Within r²SCAN, cleavage on the (110) plane of V in No. 229 (cut between atomic planes 2.11 Å apart) (remark: not checked against measurements; r2SCAN probably overstates the clean faces' magnetism) is found to have a relaxed work of separation (both faces together, in the 1×1 cell) of 5.26 J/m², a rigid work of separation (both faces together, unrelaxed) of 5.35 J/m², a peak traction (in rigid separation) of 30.9 GPa, an opening at the peak traction of 0.8 Å and a rigid work of separation per broken bond of 0.53 eV.

Within DD-r²SCAN, a missing arsenic atom in zincblende AlAs in No. 216 (net spin 1 μB at charge 0 and 0 μB at charge -1) (remark: one charge is never the lowest (negative U)) is found to have a transition level above valence band (0/-1) of 1.42 eV and a transition level below conduction band (0/-1) of 0.92 eV.